[r2SCAN+rVV10] amorphous germanium-tellurium-sulfur (15 at.% Ge, 61 at.% Te and 24 at.% S) (remark: a learned potential made the glass): density = 4.832 g/cm³, Young's modulus = 19.4 GPa, mean coordination = 2.41, mean bond length = 2.569 Å, formation energy = -0.0258 eV/atom
[DFT-r2SCAN] amorphous W₅TiB₄ (remark: a learned potential made the glass): density = 13.79 g/cm³, mean bond length = 2.581 Å, formation energy = -0.0709 eV/atom